First-principles data

Crystal & Symmetry & System & Method & Result \\
\hline
Sn3Si5C8 & P3m1 & on the lattice of Ge3Si5C8 & rev-vdW-DF2 & density of states within about 0.4 eV of the Fermi level 0.203 states/eV per atom \\
Cr5Ge3C & No. 193 & uniaxially strained by -3.6% along [0001] & r2SCAN & density of states within about 0.4 eV of the Fermi level 0.688 states/eV per atom; spin polarisation near the Fermi level 23.35 %; largest spin moment on one atom 2.098 μB \\